Simulation summary

Q: What does r²SCAN give for an O atom (bonded to 1 In, 2 Ga and 1 Zn; 2.53 Å from the defect) at an O vacancy (charge 0; the missing O was bonded to 1 In, 1 Ga and 2 Zn; nearest metals Ga at 1.5 Å, In at 1.9 Å, Zn at 2.4 Å, Zn at 2.5 Å and Zn at 3.6 Å) in amorphous InGaZnO4 with a low mass density of 5.24 g cm⁻³ (remark: such values missed their lab check; a learned potential made the glass)?
A: The quadrupole coupling C_Q of ¹⁷O is -3.54 MHz and the field-gradient asymmetry η is 0.67.